DFT results

| Crystal | System | Method | Harmonic wavenumber [cm-1] |
|---|---|---|---|
| 4H-carborundum | complex of carbon-site boron and an oxygen interstitial, 4H polytype, charge +1, Cs symmetry, local vibrational mode: the highest of 4, mainly a stretch of O-B | HSE06 at r2SCAN's lattice | 1252 |